Q: What does DFT-r2SCAN give for Mn2Ti3GaS8 [R-3m] (on the lattice of Mn2Cr3GaS8) (remark: doubtful)?
A: The B0 is 93 GPa.

Task: estimate the r²SCAN+rVV10 result for TiFe4In [F-43m] (remark: doubtful).
Answer: heat of formation -0.11 eV/atom

Task: estimate the DD-RSH-CAM result for C14H8Fe2N6O4S4 [P-1] (at 4 GPa).
Answer: computed energy gap 3.89 eV

Task: estimate the MACE-MPA-0 (machine-learned potential) result for Ti2Mn3Au [P6_3/mmc].
Answer: G_VRH 48.31 GPa, Hill-averaged Young's modulus 130.8 GPa, elastic constant C11 249.3 GPa, elastic constant C12 169.2 GPa, elastic constant C13 96.53 GPa and elastic constant C33 172.8 GPa

Task: estimate the GLLB-SC result for HfZr2S6 [C2/m].
Answer: harmonic average of the effective mass of holes over crystal directions 0.875 mₑ

Task: estimate the HSE06+D3(BJ) result for C2H18CdN2O12S2 [P-1] (at 1.5 GPa).
Answer: computed energy gap 6.64 eV

Q: What does DFT (LDA) give for Sr2CuAuO4 [C2/m] (remark: doubtful)?
A: The harmonic average of the effective mass of holes over crystal directions is 1.685 mₑ.

Q: What does DFT-PBEsol give for Pb2FeTaO6 [P4/mmm] (remark: not the ground state)?
A: The volume per atom is 12.5 Å³/atom.

Q: What does DFT-r2SCAN give for Cd5OTe4 [I-4m2]?
A: The volume per atom is 30.2 Å³/atom.

Q: What does DFT-r2SCAN give for Rh3AgCu2Al2 [Pmmm]?
A: The lattice parameter a is 4.153 Å, the cell length b is 4.254 Å, the c-axis length is 6.053 Å, the density ρ is 9.279 g cm⁻³, the ⟨dNN⟩ is 2.551 Å and the shortest Rh nearest-neighbour distance is 2.520 Å.

Q: What does MS-B86bl give for MnCo2Pb [Fm-3m] (-0.75% uniaxial strain along [001])?
A: The magnetic moment per atom is 1.33 μB per atom.

Task: estimate the DFT-HSE06 result for LaMoN3 [P2_1/m] (-1% biaxial strain in the (001) plane).
Answer: maximum first-shell bond length around lanthanum 2.524 Å